{"compound": "monoclinic Nb3WB4", "space_group": "Cm, #8", "method": "r2SCAN", "electronic DOS in a window of about ±0.2 eV centered on the Fermi energy [states/eV per atom]": 0.270}
{"compound": "tetragonal HfSb2", "space_group": "P4/nmm, #129", "method": "vdW-DF-cx", "electronic DOS in a window of about ±0.2 eV centered on the Fermi energy [states/eV per atom]": 0.381}
{"compound": "cubic NaAu3ZrTe4", "space_group": "P-43m, #215", "method": "SCAN", "remark": "doubtful: it includes the strain energy of another functional's geometry", "formation energy [eV per atom]": -0.58}
{"compound": "tetragonal ZrTiTa2Ge2", "space_group": "I4mm, #107", "method": "PBEsol", "electronic DOS in a window of about ±0.4 eV centered on the Fermi energy [states/eV per atom]": 0.566, "highest Gamma-point phonon wavenumber of the calculated cell [1/cm]": 269.6}
{"compound": "rhombohedral Pb5S4Se", "space_group": "R3m, #160", "method": "HSE06", "calculated bandgap [eV]": 1.97}
{"compound": "orthorhombic Pd9AlIn2", "space_group": "Immm, #71", "method": "r2SCAN", "volume [Å3/atom]": 15.5}
{"compound": "Ba3SrTa2O9", "space_group": "P-3m1", "system": "+2% biaxial strain in the (0001) plane", "method": "PET-OMat-S (machine-learned potential)", "strain energy Es [meV per atom]": 7.251, "mean in-plane stress σ∥ (positive = tensile) [GPa]": 3.546}
{"compound": "MgY3C", "space_group": "Pm-3m", "method": "HISS+SOC", "minimum optical phonon frequency ω_min at the Γ point (imaginary modes negative) [1/cm]": 118.6}
{"compound": "trigonal InAlSb2", "space_group": "P3m1, #156", "system": "-1.5% biaxial strain in the (0001) plane", "method": "N12", "strain energy Es [meV per atom]": 4.895, "mean in-plane stress σ∥ (positive = tensile) [GPa]": -1.671}
{"compound": "tetragonal CdZn4O5", "space_group": "I-4m2, #119", "method": "HSE06", "calculated bandgap [eV]": 1.90}
{"compound": "tetragonal MgCu2PbTe4", "space_group": "I-42m, #121", "method": "PET-OMat-S (machine-learned potential)", "bulk elastic modulus [GPa]": 41}
{"compound": "rhombohedral NaFe2BiO6", "space_group": "R3, #146", "method": "HSE12s", "maximum atom-resolved spin moment [μB]": 4.157}
{"compound": "tetragonal CaMgAsH", "space_group": "P4/nmm, #129", "method": "TPSSh", "calculated bandgap [eV]": 1.33}
{"compound": "tetragonal AgInI4", "space_group": "I-4, #82", "system": "at 3 GPa", "method": "HSE06", "calculated bandgap [eV]": 2.54}
{"compound": "triclinic CsSiS3", "space_group": "P-1, #2", "system": "on the lattice of CsSiSe3", "method": "r2SCAN+D3(BJ)", "calculated bandgap [eV]": 2.83}
{"compound": "cubic Cu3Si", "space_group": "Pm-3m, #221", "method": "PET-MAD-S 1.6 (machine-learned potential)", "remark": "without LO-TO splitting", "highest Γ-point phonon frequency [1/cm]": 287}
{"compound": "tetragonal MgPdZn2", "space_group": "P4/mmm, #123", "method": "MS2", "electronic DOS in a window of about ±0.2 eV centered on the Fermi energy [states/eV per atom]": 0.291, "mean Fermi speed [10⁵ m/s]": 10.90}
{"compound": "tetragonal PtPd2Li", "space_group": "P4/mmm, #123", "method": "PET-MAD-S 1.6 (machine-learned potential)", "remark": "without LO-TO splitting", "highest Γ-point phonon frequency [1/cm]": 372}
{"compound": "rhombohedral Na2RuBr6", "space_group": "R-3, #148", "method": "PBEsol", "electronic DOS in a window of about ±0.2 eV centered on the Fermi energy [states/eV per atom]": 0.586, "spin polarisation in the vicinity of the Fermi level [%]": -99.51, "maximum atom-resolved spin moment [μB]": 1.449}
{"compound": "hexagonal Zr2Pt2GaAl", "space_group": "P-6m2, #187", "method": "HISS", "calculated bandgap [eV]": 0.00}
{"compound": "tetragonal SrGeN2", "space_group": "I-42d, #122", "method": "HSE06", "electron band mass [m_e]": 0.29}
{"compound": "hexagonal Ta2Zr2VN5", "space_group": "P-6m2, #187", "method": "PBEsol", "formation energy [eV per atom]": -1.34}
{"compound": "orthorhombic FeRuGa6", "space_group": "Pmn2_1, #31", "method": "LDA", "remark": "doubtful: it includes the strain energy of another functional's geometry", "ΔE_mix vs. P42/mnm FeGa3 and P42/mnm RuGa3 [meV per atom]": 5.167}
{"compound": "hexagonal ZrNbAs2", "space_group": "P-6m2, #187", "method": "PBEsol", "volume [Å3/atom]": 18.8}
{"compound": "tetragonal AgCuHgPbTe4", "space_group": "I-4, #82", "method": "HSEsol", "calculated bandgap [eV]": 0.00}
{"compound": "cubic Sr2YFeO6", "space_group": "Fm-3m, #225", "method": "vdW-DF-cx", "remark": "not the ground state", "maximum atom-resolved spin moment [μB]": 2.352}
{"compound": "orthorhombic SiS2", "space_group": "Ibam", "method": "TASK", "calculated bandgap [eV]": 4.23}
{"compound": "tetragonal Al5P4Sb", "space_group": "I-4, #82", "system": "-4.5% biaxial strain in the (001) plane", "method": "PET-OMAD-S (machine-learned potential)", "volume [Å3/atom]": 20.9}
{"compound": "monoclinic Sc2Se2O6ClF", "space_group": "Pm, #6", "method": "r2SCAN", "volume [Å3/atom]": 16.7}
{"compound": "K2NaBi", "space_group": "F-43m", "method": "HSE06", "density ρ [g/cm³]": 3.639, "nearest-neighbor distance averaged over all atoms [angstrom]": 3.582, "lattice constant a [angstrom]": 8.272, "average Bi-site bond length (8 nearest neighbors) [angstrom]": 3.582}
{"compound": "monoclinic B2AsP", "space_group": "Cm, #8", "method": "HSE06", "calculated bandgap [eV]": 1.76}
{"compound": "trigonal GaBNSb", "space_group": "P3m1, #156", "system": "+2.4% biaxial strain in the (0001) plane", "method": "PET-OMat-S (machine-learned potential)", "strain energy Es [meV per atom]": 12.62, "mean in-plane stress σ∥ (positive = tensile) [GPa]": 5.169}